Computed values

- TiSi3C4 (Amm2, No. 38), hafnium substituting for titanium, 1 in 6: LDA (remark: doubtful: it includes the strain energy of another functional's geometry) substitution energy 0.5 eV